First-principles data

monoclinic Y2Ag2TeSe3 (Cm) was studied in r2SCAN+rVV10, where its nearest neighbours (Ag–Se) equals 2.73 Å, its nearest neighbours (Ag–Te) equals 2.79 Å and its nearest neighbours (Y–Se) equals 2.83 Å.

Within r2SCAN, tetragonal MgPt5Au2 (I4/mmm) is found to have a nearest neighbours (Mg–Pt) of 2.75 Å, a nearest neighbours (Pt–Pt) of 2.75 Å and a nearest neighbours (Au–Au) of 2.81 Å.

rhombohedral Ca3Pt2 (R-3) was studied in r2SCAN, where its nearest neighbours (Ca–Pt) equals 2.88 Å.

Sr2CaBiO6 (P21/c) was studied in r2SCAN, where its nearest neighbours (Bi–O) equals 2.09 Å, its nearest neighbours (Ca–O) equals 2.29 Å and its nearest neighbours (Sr–O) equals 2.51 Å.

Within r2SCAN, Rb3Li2GaF9 (P-3m1) is found to have a nearest neighbours (Ga–F) of 1.91 Å, a nearest neighbours (Li–F) of 2.08 Å and a nearest neighbours (Rb–F) of 2.85 Å.

monoclinic Sr2Pd6Ge (C2/m) was studied in r2SCAN, where its nearest neighbours (Pd–Ge) equals 2.48 Å and its nearest neighbours (Sr–Pd) equals 3.00 Å.

Within r2SCAN, monoclinic La3Ru2In3 (C2/m) is found to have a nearest neighbours (La–Ru) of 2.57 Å, a nearest neighbours (Ru–In) of 2.74 Å, a nearest neighbours (In–In) of 3.34 Å and a nearest neighbours (La–In) of 3.34 Å.

Within r2SCAN, orthorhombic IrGe2 (Cmce) is found to have a nearest neighbours (Ge–Ge) of 2.48 Å and a nearest neighbours (Ir–Ge) of 2.55 Å.

tetragonal Sc3MgHf2 (P4/mmm) was studied in r2SCAN, where its nearest neighbours (Sc–Hf) equals 3.12 Å, its nearest neighbours (Mg–Mg) equals 3.22 Å and its nearest neighbours (Sc–Sc) equals 3.22 Å.

Within r2SCAN, Ti2Nb4C3S3 (C2/c) is found to have a nearest neighbours (Ti–C) of 2.15 Å, a nearest neighbours (Nb–C) of 2.19 Å and a nearest neighbours (Ti–S) of 2.56 Å.

orthorhombic ordered W0.5Mo0.5 (Cmme) was studied in r2SCAN, where its nearest neighbours (Mo–Mo) equals 2.73 Å and its nearest neighbours (W–Mo) equals 2.74 Å.

Within r2SCAN, tetragonal MgZr2Nb (P4/mmm) is found to have a nearest neighbours (Zr–Nb) of 2.95 Å and a nearest neighbours (Mg–Zr) of 3.12 Å.

monoclinic Sr2PtRuO6 (C2/m) was studied in r2SCAN, where its nearest neighbours (Ru–O) equals 1.91 Å, its nearest neighbours (Pt–O) equals 1.95 Å and its nearest neighbours (Sr–O) equals 2.45 Å.

Within r2SCAN, monoclinic MgZnMn4S8 (C2/m) is found to have a nearest neighbours (Mn–S) of 2.37 Å, a nearest neighbours (Zn–S) of 2.51 Å and a nearest neighbours (Mg–S) of 2.55 Å.

monoclinic RbH5 (C2/m) was studied in r2SCAN, where its nearest neighbours (H–H) equals 0.77 Å and its nearest neighbours (Rb–H) equals 2.76 Å.

NaPuGe2Br8 (P2/m) was studied in r2SCAN+rVV10, where its nearest neighbours (Ge–Br) equals 2.69 Å, its nearest neighbours (Pu–Br) equals 2.86 Å and its nearest neighbours (Na–Br) equals 2.88 Å.

rhombohedral Rb3U3NpS8 (R-3m) was studied in r2SCAN+rVV10, where its nearest neighbours (U–S) equals 2.78 Å, its nearest neighbours (Np–S) equals 2.80 Å and its nearest neighbours (Rb–S) equals 3.33 Å.

orthorhombic La3RuTe (Pnma) was studied in r2SCAN+rVV10, where its nearest neighbours (La–Ru) equals 2.43 Å and its nearest neighbours (La–Te) equals 3.38 Å.

orthorhombic SrSn (Cmcm) was studied in r2SCAN, where its nearest neighbours (Sn–Sn) equals 2.96 Å and its nearest neighbours (Sr–Sn) equals 3.46 Å.

tetragonal Rb2CaEuSb2 (P-4m2) was studied in r2SCAN+rVV10, where its nearest neighbours (Ca–Sb) equals 3.20 Å, its nearest neighbours (Eu–Sb) equals 3.20 Å and its nearest neighbours (Rb–Sb) equals 3.68 Å.

Within r2SCAN, hexagonal Fe3Al2Si (P63/mmc) is found to have a nearest neighbours (Fe–Si) of 2.34 Å and a nearest neighbours (Fe–Al) of 2.69 Å.

Within r2SCAN, trigonal ScTiSnC (P-3m1) is found to have a nearest neighbours (Ti–C) of 2.18 Å, a nearest neighbours (Sc–C) of 2.25 Å and a nearest neighbours (Ti–Sn) of 2.97 Å.

Within r2SCAN, triclinic TmMoO4Br (P-1) is found to have a nearest neighbours (Mo–O) of 1.74 Å, a nearest neighbours (Tm–O) of 2.20 Å and a nearest neighbours (Tm–Br) of 2.85 Å.

Within r2SCAN, BaSrPdPt (Amm2) is found to have a nearest neighbours (Pd–Pt) of 2.81 Å, a nearest neighbours (Sr–Pd) of 3.17 Å and a nearest neighbours (Ba–Pt) of 3.25 Å.

monoclinic Ag3SeAt (P21) was studied in r2SCAN+rVV10, where its nearest neighbours (Ag–Se) equals 2.60 Å and its nearest neighbours (Ag–At) equals 2.96 Å.

monoclinic C10H10N12O2Zn (P21/c) was studied in r2SCAN+rVV10, where its nearest neighbours (O–H) equals 0.98 Å, its nearest neighbours (C–H) equals 1.08 Å, its nearest neighbours (N–N) equals 1.31 Å, its nearest neighbours (C–N) equals 1.33 Å and its nearest neighbours (Zn–O) equals 2.08 Å.

Within r2SCAN, cubic HfNiIrIn (F-43m) is found to have a nearest neighbours (Hf–Ir) of 2.76 Å, a nearest neighbours (Hf–Ni) of 2.76 Å and a nearest neighbours (Ni–In) of 2.76 Å.

Within r2SCAN+U, monoclinic Mn3Ti3Sn2O16 (Cm) is found to have a nearest neighbours (Mn–O) of 1.88 Å, a nearest neighbours (Ti–O) of 1.91 Å and a nearest neighbours (Sn–O) of 2.01 Å.

Within r2SCAN, orthorhombic Ba4PdZn3 (Pmm2) is found to have a nearest neighbours (Pd–Zn) of 2.65 Å, a nearest neighbours (Zn–Zn) of 2.68 Å, a nearest neighbours (Ba–Pd) of 3.24 Å and a nearest neighbours (Ba–Zn) of 3.33 Å.

Within r2SCAN, cubic CuAlSi (F-43m) is found to have a nearest neighbours (Cu–Al) of 2.43 Å and a nearest neighbours (Cu–Si) of 2.43 Å.

Within r2SCAN+rVV10, orthorhombic ZrICl2 (Cmcm) is found to have a nearest neighbours (Zr–Cl) of 2.55 Å and a nearest neighbours (Zr–I) of 2.90 Å.

Within r2SCAN+U+rVV10, tetragonal CsTl2MnBr5 (I4/mcm) is found to have a nearest neighbours (Mn–Br) of 2.50 Å, a nearest neighbours (Tl–Br) of 3.28 Å and a nearest neighbours (Cs–Br) of 3.70 Å.